First-principles data

At the DFT-r2SCAN level, V4C2AsSe [P-6m2] shows a N(E) within ~0.2 eV of E$_{F}$ of 0.650 states/eV per atom.
At the PBEsol+SOC level, HfMnAg [I4mm] shows a N(E) within ~0.2 eV of E$_{F}$ of 0.846 states/eV per atom, a maximum local spin moment of 2.904 μ_B and a largest absolute orbital contribution to an atom's magnetic moment of 0.025 μ_B.